First-principles data

An O atom (neighbours In at 2.12 Å (which has 5 O), In at 2.19 Å (5 O), In at 2.38 Å (5 O)) in a-InGaZnO₄ (low density, 4.75 g/cc) (defect-free, melt-quenched sample 3, broadened by 1 eV, energy scale aligned to the experimental peak of ZnO) was studied in r2SCAN with a full core hole (remark: not checked against measurements; a learned potential made the glass), where its peak cross-section of the O K-edge absorption (1st of 2 peaks) equals 1.15 Mb and its peak cross-section of the O K-edge absorption (2nd of 2 peaks) equals 0.64 Mb.

An O atom (neighbours Zn at 1.89 Å (which has 4 O), Zn at 1.98 Å (4 O), In at 2.08 Å (6 O), In at 2.32 Å (6 O)) in In-Ga-Zn oxide (amorphous, 5:1:3 metal atomic ratio) (defect-free, melt-quenched sample 3, broadened by 1 eV, energy scale aligned to the experimental peak of ZnO) was studied in r2SCAN with half a core hole (remark: not checked against measurements; a learned potential made the glass), where its peak cross-section of the O K-edge absorption (1st of 4 peaks) equals 0.86 Mb, its peak cross-section of the O K-edge absorption (2nd of 4 peaks) equals 0.83 Mb, its peak cross-section of the O K-edge absorption (3rd of 4 peaks) equals 0.82 Mb and its peak cross-section of the O K-edge absorption (4th of 4 peaks) equals 0.94 Mb.

The mean spectrum of 8 random O atoms in In-Ga-Zn oxide (amorphous, 1:1:2 metal atomic ratio) (defect-free, melt-quenched sample 3, broadened by 1 eV, energy scale aligned to the experimental peak of ZnO) was studied in LAK with a full core hole on r2SCAN geometries (remark: not checked against measurements; a learned potential made the glass), where its peak cross-section of the O K-edge absorption (the only peak) equals 0.95 Mb.

Within r2SCAN with a full core hole, an O atom (neighbours Zn at 1.95 Å (which has 5 O), Zn at 2.02 Å (4 O), In at 2.16 Å (4 O), In at 2.17 Å (5 O)) in amorphous In-Zn oxide (In:Zn = 1:1) (defect-free, quenched sample 2, 1 eV broadening, energy scale calibrated to ZnO's measured peak) (remark: not checked against measurements; a learned potential made the glass) is found to have a peak cross-section of the O K-edge absorption (1st of 3 peaks) of 0.85 Mb, a peak cross-section of the O K-edge absorption (2nd of 3 peaks) of 1.00 Mb and a peak cross-section of the O K-edge absorption (3rd of 3 peaks) of 0.42 Mb.

Within LAK with a full core hole on r2SCAN geometries, an O atom (neighbours In at 2.07 Å (which has 5 O), In at 2.08 Å (6 O), In at 2.14 Å (6 O)) in In₂O₃ in the amorphous phase (defect-free, melt-quenched sample 2, broadened by 1 eV, energy scale aligned to the experimental peak of ZnO) (remark: not checked against measurements; a learned potential made the glass) is found to have a peak cross-section of the O K-edge absorption (1st of 3 peaks) of 0.80 Mb, a peak cross-section of the O K-edge absorption (2nd of 3 peaks) of 0.75 Mb and a peak cross-section of the O K-edge absorption (3rd of 3 peaks) of 0.90 Mb.

An O atom (neighbours Ga at 1.89 Å (which has 4 O), Zn at 1.97 Å (4 O), Ga at 2.01 Å (5 O), In at 2.23 Å (5 O); 3.13 Å from the defect) at an O vacancy (charge +2; the missing O was bonded to 2 In and 1 Zn; nearest metals In at 2.2 Å, In at 2.5 Å, Zn at 2.7 Å, Ga at 3.4 Å and Ga at 3.5 Å) in In-Ga-Zn oxide (amorphous, 1:3:2 metal atomic ratio) (broadened by 1 eV, energy scale aligned to the experimental peak of ZnO) was studied in r2SCAN with half a core hole (remark: not checked against measurements; a learned potential made the glass; includes a lasting rearrangement of the glass), where its peak cross-section of the O K-edge absorption (1st of 2 peaks) equals 1.24 Mb and its peak cross-section of the O K-edge absorption (2nd of 2 peaks) equals 0.89 Mb.

Within r2SCAN with a full core hole, an O atom (of a hydroxyl; neighbours Zn at 1.97 Å (which has 4 O), In at 2.15 Å (5 O); H at 0.970 Å; 0.97 Å from the defect) at interstitial H (charge +1; as a hydroxyl; nearest metals Zn at 2.5 Å, In at 2.5 Å, Zn at 2.8 Å, In at 2.8 Å and Zn at 2.8 Å) in amorphous In-Ga-Zn oxide (In:Ga:Zn = 1:3:6) (1 eV broadening, energy scale calibrated to ZnO's measured peak) (remark: not checked against measurements; a learned potential made the glass) is found to have a peak cross-section of the O K-edge absorption (1st of 2 peaks) of 0.87 Mb and a peak cross-section of the O K-edge absorption (2nd of 2 peaks) of 1.60 Mb.

Within r2SCAN with half a core hole, an O atom (neighbours Ga at 1.82 Å (which has 4 O), In at 2.23 Å (6 O), In at 2.24 Å (5 O), Zn at 2.44 Å (5 O)) in In-Ga-Zn oxide (amorphous, 2:1:1 metal atomic ratio) (defect-free, melt-quenched sample 2, broadened by 1 eV, energy scale aligned to the experimental peak of ZnO) (remark: not checked against measurements; a learned potential made the glass) is found to have a peak cross-section of the O K-edge absorption (1st of 2 peaks) of 1.08 Mb and a peak cross-section of the O K-edge absorption (2nd of 2 peaks) of 0.90 Mb.

Within r2SCAN with a full core hole, an O atom (neighbours Zn at 1.92 Å (which has 4 O), Zn at 2.00 Å (4 O), Zn at 2.01 Å (4 O), Zn at 2.05 Å (4 O); 2.42 Å from the defect) at an O vacancy (charge +2; the missing O was bonded to 1 Ga and 3 Zn; nearest metals Zn at 2.2 Å, Zn at 2.4 Å, Ga at 2.4 Å, Zn at 2.6 Å and Ga at 3.1 Å) in In-Ga-Zn oxide (amorphous, 1:1:4 metal atomic ratio) (broadened by 1 eV, energy scale aligned to the experimental peak of ZnO) (remark: not checked against measurements; a learned potential made the glass) is found to have a peak cross-section of the O K-edge absorption (1st of 3 peaks) of 1.19 Mb, a peak cross-section of the O K-edge absorption (2nd of 3 peaks) of 0.70 Mb and a peak cross-section of the O K-edge absorption (3rd of 3 peaks) of 0.44 Mb.

An O atom (neighbours In at 2.09 Å (which has 6 O), In at 2.11 Å (6 O), In at 2.24 Å (5 O), In at 2.26 Å (6 O); 3.19 Å from the defect) at an O vacancy (charge +2; the missing O was bonded to 1 In and 2 Ga; nearest metals Ga at 1.9 Å, In at 2.5 Å, Ga at 2.7 Å, In at 3.4 Å and Ga at 3.5 Å) in amorphous indium gallium oxide with an atomic In:Ga ratio of 1:1 (broadened by 1 eV, energy scale aligned to the experimental peak of ZnO) was studied in LAK with a full core hole on r2SCAN geometries (remark: not checked against measurements; a learned potential made the glass; includes a lasting rearrangement of the glass), where its peak cross-section of the O K-edge absorption (1st of 3 peaks) equals 0.84 Mb, its peak cross-section of the O K-edge absorption (2nd of 3 peaks) equals 0.83 Mb and its peak cross-section of the O K-edge absorption (3rd of 3 peaks) equals 0.72 Mb.

Within LAK with a full core hole on r2SCAN geometries, an O atom (neighbours Ga at 1.81 Å (which has 5 O), Ga at 1.90 Å (6 O), Ga at 2.23 Å (5 O)) in Ga₂O₃ in the amorphous phase (defect-free, melt-quenched sample 3, broadened by 1 eV, energy scale aligned to the experimental peak of ZnO) (remark: not checked against measurements; a learned potential made the glass) is found to have a peak cross-section of the O K-edge absorption (1st of 3 peaks) of 0.99 Mb, a peak cross-section of the O K-edge absorption (2nd of 3 peaks) of 0.77 Mb and a peak cross-section of the O K-edge absorption (3rd of 3 peaks) of 0.93 Mb.

Within r2SCAN with a full core hole, an O atom (neighbours Ga at 1.82 Å (which has 4 O), In at 2.11 Å (6 O), In at 2.34 Å (6 O)) in In-Ga-Zn oxide (amorphous, 4:1:1 metal atomic ratio) (defect-free, melt-quenched sample 3, broadened by 1 eV, energy scale aligned to the experimental peak of ZnO) (remark: not checked against measurements; a learned potential made the glass) is found to have a peak cross-section of the O K-edge absorption (1st of 3 peaks) of 0.83 Mb, a peak cross-section of the O K-edge absorption (2nd of 3 peaks) of 0.93 Mb and a peak cross-section of the O K-edge absorption (3rd of 3 peaks) of 0.36 Mb.

An O atom (neighbours Zn at 1.93 Å (which has 5 O), In at 2.16 Å (6 O), In at 2.22 Å (6 O), In at 2.41 Å (6 O)) in In-Ga-Zn oxide (amorphous, 5:1:6 metal atomic ratio) (defect-free, melt-quenched sample 4, broadened by 1 eV, energy scale aligned to the experimental peak of ZnO) was studied in r2SCAN with half a core hole (remark: not checked against measurements; a learned potential made the glass), where its peak cross-section of the O K-edge absorption (1st of 3 peaks) equals 1.11 Mb, its peak cross-section of the O K-edge absorption (2nd of 3 peaks) equals 1.08 Mb and its peak cross-section of the O K-edge absorption (3rd of 3 peaks) equals 0.40 Mb.

An O atom (neighbours Ga at 1.83 Å (which has 4 O), Ga at 1.89 Å (5 O), Zn at 1.97 Å (5 O)) in In-Ga-Zn oxide (amorphous, 3:1:1 metal atomic ratio) (defect-free, melt-quenched sample 4, broadened by 1 eV, energy scale aligned to the experimental peak of ZnO) was studied in r2SCAN with a full core hole (remark: not checked against measurements; a learned potential made the glass), where its peak cross-section of the O K-edge absorption (1st of 2 peaks) equals 1.37 Mb and its peak cross-section of the O K-edge absorption (2nd of 2 peaks) equals 1.33 Mb.

Within LAK with a full core hole on r2SCAN geometries, an O atom (neighbours Ga at 1.86 Å (which has 4 O), Zn at 1.97 Å (4 O), Ga at 2.14 Å (5 O), In at 2.37 Å (6 O)) in In-Ga-Zn oxide (amorphous, 1:2:1 metal atomic ratio) (defect-free, melt-quenched sample 3, broadened by 1 eV, energy scale aligned to the experimental peak of ZnO) (remark: not checked against measurements; a learned potential made the glass) is found to have a peak cross-section of the O K-edge absorption (1st of 3 peaks) of 0.95 Mb, a peak cross-section of the O K-edge absorption (2nd of 3 peaks) of 0.79 Mb and a peak cross-section of the O K-edge absorption (3rd of 3 peaks) of 0.36 Mb.

Within r2SCAN with half a core hole, an O atom (neighbours Ga at 1.87 Å (which has 5 O), In at 2.09 Å (6 O), In at 2.19 Å (5 O)) in In-Ga-Zn oxide (amorphous, 10:1:1 metal atomic ratio) (defect-free, melt-quenched sample 3, broadened by 1 eV, energy scale aligned to the experimental peak of ZnO) (remark: not checked against measurements; a learned potential made the glass) is found to have a peak cross-section of the O K-edge absorption (1st of 3 peaks) of 0.83 Mb, a peak cross-section of the O K-edge absorption (2nd of 3 peaks) of 0.98 Mb and a peak cross-section of the O K-edge absorption (3rd of 3 peaks) of 0.79 Mb.

Within r2SCAN with half a core hole, an O atom (neighbours Ga at 1.86 Å (which has 5 O), Zn at 1.98 Å (4 O), Zn at 2.16 Å (5 O), In at 2.21 Å (5 O)) in In-Ga-Zn oxide (amorphous, 3:1:2 metal atomic ratio) (defect-free, melt-quenched sample 2, broadened by 1 eV, energy scale aligned to the experimental peak of ZnO) (remark: not checked against measurements; a learned potential made the glass) is found to have a peak cross-section of the O K-edge absorption (1st of 3 peaks) of 1.29 Mb, a peak cross-section of the O K-edge absorption (2nd of 3 peaks) of 0.84 Mb and a peak cross-section of the O K-edge absorption (3rd of 3 peaks) of 0.93 Mb.

Within LAK with a full core hole on r2SCAN geometries, an O atom (neighbours Ga at 1.82 Å (which has 4 O), Ga at 1.97 Å (4 O), In at 2.13 Å (6 O), Zn at 2.30 Å (5 O)) in In-Ga-Zn oxide (amorphous, 2:2:1 metal atomic ratio) (defect-free, melt-quenched sample 4, broadened by 1 eV, energy scale aligned to the experimental peak of ZnO) (remark: not checked against measurements; a learned potential made the glass) is found to have a peak cross-section of the O K-edge absorption (1st of 4 peaks) of 1.09 Mb, a peak cross-section of the O K-edge absorption (2nd of 4 peaks) of 0.79 Mb, a peak cross-section of the O K-edge absorption (3rd of 4 peaks) of 0.45 Mb and a peak cross-section of the O K-edge absorption (4th of 4 peaks) of 0.44 Mb.